formula	space group	theory	result
ZnYCsCl₆	P312	r2SCAN+rVV10	V_zz at the Cs nucleus -6.56 ×10²¹ V/m²; EFG asymmetry parameter η at the Cs site 0.00; Cs NQCC (absolute value) 0.544 MHz; maximum cesium nuclear quadrupole resonance (NQR) frequency 0.117 MHz; V_zz at the Y nucleus 1.48 ×10²¹ V/m²; EFG asymmetry parameter η at the Y site 0.00
Pd₂RhCa₈	Cm	r²SCAN	V_zz at the Rh nucleus 2.77 ×10²¹ V/m²; EFG asymmetry parameter η at the Rh site 1; V_zz at the Pd nucleus -7.30 ×10²¹ V/m²; EFG asymmetry parameter η at the Pd site 0.37; Pd NQCC (absolute value) 116 MHz; maximum palladium nuclear quadrupole resonance (NQR) frequency 34.0 MHz
Sr3ZnAl3	C2/m	r²SCAN	V_zz at the Zn nucleus -3.79 ×10²¹ V/m²; EFG asymmetry parameter η at the Zn site 0.58; Zn NQCC (absolute value) 11.2 MHz; maximum zinc nuclear quadrupole resonance (NQR) frequency 3.17 MHz
Sc₂OSe₂	C2/m	r²SCAN	V_zz at the O nucleus 0.66 ×10²¹ V/m²; EFG asymmetry parameter η at the O site 0.14; O NQCC (absolute value) 0.411 MHz; maximum oxygen nuclear quadrupole resonance (NQR) frequency 0.123 MHz
Sn₂Zn₂Eu	P2₁/m	r²SCAN	V_zz at the Eu nucleus 2.94 ×10²¹ V/m²; EFG asymmetry parameter η at the Eu site 0.35; Eu NQCC (absolute value) 64.1 MHz; maximum europium nuclear quadrupole resonance (NQR) frequency 18.8 MHz
VP₂O₇	P2₁	r2SCAN+U	V_zz at the V nucleus 8.27 ×10²¹ V/m²; EFG asymmetry parameter η at the V site 0.19; V NQCC (absolute value) 10.4 MHz; maximum vanadium nuclear quadrupole resonance (NQR) frequency 2.22 MHz
barium tetrafluorobromate	I-4	r²SCAN	V_zz at the Br nucleus -160 ×10²¹ V/m²; EFG asymmetry parameter η at the Br site 0.02; Br NQCC (absolute value) 1196 MHz; maximum bromine nuclear quadrupole resonance (NQR) frequency 598 MHz
Ga₄Rh₂RuY	R-3m	r²SCAN	V_zz at the Y nucleus 0.86 ×10²¹ V/m²; EFG asymmetry parameter η at the Y site 0.00; V_zz at the Ru nucleus -2.44 ×10²¹ V/m²; EFG asymmetry parameter η at the Ru site 0.00; Ru NQCC (absolute value) 27.2 MHz; maximum ruthenium nuclear quadrupole resonance (NQR) frequency 8.15 MHz
BiMg₂Na₂As	P4mm	r2SCAN+rVV10	V_zz at the Mg nucleus -0.34 ×10²¹ V/m²; EFG asymmetry parameter η at the Mg site 0.56; Mg NQCC (absolute value) 1.64 MHz; maximum magnesium nuclear quadrupole resonance (NQR) frequency 0.468 MHz; V_zz at the Bi nucleus 18.4 ×10²¹ V/m²; EFG asymmetry parameter η at the Bi site 0.00
Y2MgCoO6	P21/c	r2SCAN+U	V_zz at the Y nucleus -6.89 ×10²¹ V/m²; EFG asymmetry parameter η at the Y site 0.16; V_zz at the Mg nucleus -0.41 ×10²¹ V/m²; EFG asymmetry parameter η at the Mg site 0.80; Mg NQCC (absolute value) 1.96 MHz; maximum magnesium nuclear quadrupole resonance (NQR) frequency 0.537 MHz
IrRh₂FeO₈	Cmmm	r2SCAN+U	V_zz at the Fe nucleus 4.42 ×10²¹ V/m²; EFG asymmetry parameter η at the Fe site 0.53; V_zz at the Rh nucleus -6.71 ×10²¹ V/m²; EFG asymmetry parameter η at the Rh site 0.18
La2BiNiO6	P21/c	r2SCAN+U	V_zz at the La nucleus -13.1 ×10²¹ V/m²; EFG asymmetry parameter η at the La site 0.34; La NQCC (absolute value) 65.3 MHz; maximum lanthanum nuclear quadrupole resonance (NQR) frequency 13.8 MHz; V_zz at the Bi nucleus -5.72 ×10²¹ V/m²; EFG asymmetry parameter η at the Bi site 0.92
RhLa₂Ba	R-3m	r²SCAN	V_zz at the Ba nucleus -4.01 ×10²¹ V/m²; EFG asymmetry parameter η at the Ba site 0.00; Ba NQCC (absolute value) 22.9 MHz; maximum barium nuclear quadrupole resonance (NQR) frequency 11.4 MHz; V_zz at the La nucleus 3.16 ×10²¹ V/m²; EFG asymmetry parameter η at the La site 0.00
La4CoSnSb	Cmcm	r²SCAN	V_zz at the Sb nucleus -3.43 ×10²¹ V/m²; EFG asymmetry parameter η at the Sb site 0.25; Sb NQCC (absolute value) 45.1 MHz; maximum antimony nuclear quadrupole resonance (NQR) frequency 13.4 MHz
NpB6	Pm-3m	r²SCAN	V_zz at the B nucleus -1.13 ×10²¹ V/m²; EFG asymmetry parameter η at the B site 0.03; B NQCC (absolute value) 1.11 MHz; maximum boron nuclear quadrupole resonance (NQR) frequency 0.555 MHz
CuYSrTe₃	P2₁/m	r2SCAN+rVV10	V_zz at the Cu nucleus 1.51 ×10²¹ V/m²; EFG asymmetry parameter η at the Cu site 0.02; Cu NQCC (absolute value) 8.02 MHz; maximum copper nuclear quadrupole resonance (NQR) frequency 4.01 MHz
ZrSc₃	Imm2	r²SCAN	V_zz at the Zr nucleus 4.57 ×10²¹ V/m²; EFG asymmetry parameter η at the Zr site 0.36; Zr NQCC (absolute value) 19.5 MHz; maximum zirconium nuclear quadrupole resonance (NQR) frequency 5.69 MHz
Sc2Pt9Au	P4/mmm	r²SCAN	V_zz at the Sc nucleus -0.34 ×10²¹ V/m²; EFG asymmetry parameter η at the Sc site 0.00; Sc NQCC (absolute value) 1.80 MHz; maximum scandium nuclear quadrupole resonance (NQR) frequency 0.386 MHz
Sc₄Si₂N	I4/mmm	r²SCAN	V_zz at the Si nucleus -1.57 ×10²¹ V/m²; EFG asymmetry parameter η at the Si site 0.00; V_zz at the N nucleus 3.10 ×10²¹ V/m²; EFG asymmetry parameter η at the N site 0.00; N NQCC (absolute value) 1.53 MHz; maximum nitrogen nuclear quadrupole resonance (NQR) frequency 1.15 MHz
Ni12AlB5	Immm	r²SCAN	V_zz at the Al nucleus -1.28 ×10²¹ V/m²; EFG asymmetry parameter η at the Al site 0.58; Al NQCC (absolute value) 4.53 MHz; maximum aluminum nuclear quadrupole resonance (NQR) frequency 1.28 MHz
Au₃Cu₂Pd₃	Immm	r²SCAN	V_zz at the Cu nucleus -0.94 ×10²¹ V/m²; EFG asymmetry parameter η at the Cu site 0.06; Cu NQCC (absolute value) 4.98 MHz; maximum copper nuclear quadrupole resonance (NQR) frequency 2.49 MHz
IrCoSb₂	P-3m1	r²SCAN	V_zz at the Co nucleus -2.22 ×10²¹ V/m²; EFG asymmetry parameter η at the Co site 0.18; Co NQCC (absolute value) 22.6 MHz; maximum cobalt nuclear quadrupole resonance (NQR) frequency 4.82 MHz; V_zz at the Sb nucleus 7.40 ×10²¹ V/m²; EFG asymmetry parameter η at the Sb site 0.03
CaMn4O6	P21	r2SCAN+U	V_zz at the Ca nucleus 3.60 ×10²¹ V/m²; EFG asymmetry parameter η at the Ca site 0.96; Ca NQCC (absolute value) 3.55 MHz; maximum calcium nuclear quadrupole resonance (NQR) frequency 0.685 MHz
Zn₂BiCsCl₈	R-3	r2SCAN+rVV10	V_zz at the Cs nucleus 3.68 ×10²¹ V/m²; EFG asymmetry parameter η at the Cs site 0.00; Cs NQCC (absolute value) 0.305 MHz; maximum cesium nuclear quadrupole resonance (NQR) frequency 0.065 MHz; V_zz at the Bi nucleus -0.46 ×10²¹ V/m²; EFG asymmetry parameter η at the Bi site 0.00